crystal  symmetry  method  mean electron effective mass [electron masses]
monoclinic Cs₄AgAuPAs  Cm  r²SCAN+D4  0.40